Calculated properties

hybrid DFT (HSE06) gives Ga5As3S3 (Pmm2) (remark: or more) a HSE06 hole effective mass along the heaviest direction of 50 m_e. hybrid DFT (HSE06) gives TiSn4O10 (P-421m) (carriers: holes) (remark: or more) a HSE06 hole effective mass along the heaviest direction of 50 m_e. hybrid DFT (HSE06) gives AgZnInSe3 (Cm) (remark: or more) a HSE06 hole effective mass along the heaviest direction of 50 m_e.